Simulation summary

According to HSE06+D3(BJ), a 2D sheet of monoclinic Mo2 Se4 Te2 W1 (space group Cm) (2-layer) has a theoretical E_gap of 1.28 eV.
According to HSE06+D3(BJ), a 2D sheet of rhombohedral S8 Ta1 Zr3 (space group R-3m) (2-layer) has a theoretical E_gap of 0.00 eV.
According to PBEsol+DMFT, Ti3MoAl2 (space group P-3m1) has a theoretical E_gap of 0.00 eV.
According to HSE06, the (1 0 0) face of orthorhombic ordered Mg0.5Zn0.5O (space group Pmmn) (7.5 Å thick) has a theoretical E_gap of 2.12 eV. As measured, Mg0.5Zn0.5O (alloy) has a band gap of 4.5 eV (film, metastable solid solution).